Calculated properties

ZrSi₂ (zirconium disilicide) (Cmcm), C49 structure with c < a < b, shearing of (100) planes toward [001], other stresses fully relaxed | r2SCAN (remark: past the first instability in r2SCAN) | shortest Si–Si bond length at peak stress among bonds present in the unstrained crystal 2.38 Å | max. Si-Si interatomic distance at max. stress (zero-strain neighbor list) 3.05 Å | min. Zr-Si distance at max. stress (neighbors defined at zero strain) 2.57 Å | maximum Zr–Si bond length at peak stress (bonds as defined in the unstrained crystal) 3.16 Å